Simulation summary

BEEF-vdW gives a neutral Br vacancy (site 1 of 3) in NbTeBr3 (space group P2/c) (40-atom cell, from the pure elements) (remark: doubtful: it includes the strain energy of another functional's geometry) a formation energy of 2.27 eV.

DFT (PBEsol) gives a neutral Hg vacancy in MgHgS2 (space group I-42d) (40-atom cell, from the pure elements) a formation energy of 3.44 eV.

DFT (PBEsol) predicts that a neutral O interstitial in MgZn2S3 (space group Cmc21) (48-atom cell, from the pure elements) has a formation energy of -0.81 eV.

AM05 predicts that neutral Cu on the In site in trigonal La-Pd-Cu-In compound La3Pd2CuIn3 (space group #157) (27-atom cell, from the pure elements) (remark: doubtful: it includes the strain energy of another functional's geometry) has a formation energy of 1.43 eV.

r2SCAN meta-GGA gives neutral interstitial In in monoclinic zirconium indium sulfide (Zr2InS4) (space group #10) (28-atom cell, from the pure elements) a formation energy of 0.17 eV.

r2SCAN+SOC predicts that the neutral Al vacancy (next to 4 Ag, 6 Al and 2 Cu) in monoclinic Ag-Cu-Al compound Ag3Cu2Al5 (space group #8) (30-atom cell, from the pure elements) (remark: doubtful: it includes the strain energy of another functional's geometry) has a formation energy of 0.25 eV.

r2SCAN-L predicts that neutral Se on the Pd site (site 2 of 3) in rhombohedral palladium silver selenide (Pd3AgSe6) (space group #146) (40-atom cell, from the pure elements) (remark: doubtful: it includes the strain energy of another functional's geometry) has a formation energy of 1.93 eV.

HSE06 hybrid DFT predicts that neutral interstitial Pd in trigonal BaPdSbO6 (space group #149) (27-atom cell, from the pure elements) (remark: doubtful: it includes the strain energy of another functional's geometry) has a formation energy of -4.51 eV.

rev-vdW-DF2 gives neutral Mo on the W site in tetragonal Ta-W-Mo compound TaW2Mo5 (space group #139) (32-atom cell, from the pure elements) (remark: doubtful: it includes the strain energy of another functional's geometry) a formation energy of 0.02 eV.

r2SCAN meta-GGA predicts that neutral Ru on the Mg site (site 2 of 3) in tetragonal Mg-Ru compound Mg3Ru (space group #139) (32-atom cell, Ru-rich) has a formation energy of 1.01 eV.

rVV10 predicts that the neutral Ta vacancy in trigonal hafnium zirconium tantalum telluride (HfZrTa2Te8) (space group #164) (36-atom cell, from the pure elements) has a formation energy of 1.26 eV.

r2SCAN meta-GGA predicts that a neutral Pb vacancy (next to 3 S, 2 Se and 1 Te) in Pb8S5SeTe2 (space group P2/m) (32-atom cell, from the pure elements) has a formation energy of 2.37 eV.